Calculated properties

amorphous Al2O3 with 7.2 OH/nm², reaction O-H* + SiH3Cl → O-SiH3* + HCl, 1.11 nm² surface unit cell, gas-phase pressure of 10 Pa
functional: transition-state theory on optB88-vdW//r2SCAN+rVV10
remark: not checked against measurements; one patch of a glass that a learned potential made; other bonds change too; the slab has a lower form
kB T² d ln k_des/dT for the gaseous product at 250 °C: 0.19 eV
lg(k_des/s⁻¹) for gaseous product desorption, T = 250 °C: 12.2

a-WO3 surface (4.1 OH nm⁻²) representing the native oxide of tungsten, reaction O-H* + Ru(acac)2(CO)2 → O-Ru(acac)(CO)2* + Hacac (Ru(acac)2(CO)2 = bis(acetylacetonato)dicarbonylruthenium), 1.46 nm² surface unit cell, gas-phase pressure of 10 Pa
functional: transition-state theory on optB88-vdW//r2SCAN+rVV10
remark: not checked against measurements; one patch of a glass that a learned potential made
kB T² d ln k_des/dT for the gaseous product at 250 °C: 0.87 eV
lg(k_des/s⁻¹) for gaseous product desorption, T = 250 °C: 10.2

amorphous HfO2 with 6.7 OH/nm², reaction O-H* + InMe3 → O-InMe2* + CH4 (InMe3 = trimethylindium), 1.19 nm² surface unit cell, gas-phase pressure of 10 Pa
functional: transition-state theory on ωB97M-V//r2SCAN+rVV10
remark: not checked against measurements; one patch of a glass that a learned potential made
kB T² d ln k_des/dT for the gaseous product at 250 °C: 0.01 eV
lg(k_des/s⁻¹) for gaseous product desorption, T = 250 °C: 12.8

Si(100)-(2×1), with one H on each dimer atom, reaction Si-H* + HfCl4 → Si-Cl* + HfHCl3, 1.18 nm² cell, gas at 10 Pa
functional: transition-state theory on HSE06-D3(BJ)//r2SCAN+rVV10
remark: not checked against measurements
kB T² d ln k_des/dT for the gaseous product at 250 °C: 0.76 eV
lg(k_des/s⁻¹) for gaseous product desorption, T = 250 °C: 10.2